First-principles data

1. rhombohedral NiO (space group R3m): DFT-r2SCAN degree of spin polarisation around E_F -99.81 %, maximum local spin moment 1.658 μB [observed: NiO (Fm-3m): ordered moment = 1.81 μB (single crystal, for Ni, spin moment gS, neutron diffraction)]
2. Co2NiIr2Al5 (space group P1), Cm order: MACE-MPA-0 (machine-learned potential) atomic volume 12.7 Å3/atom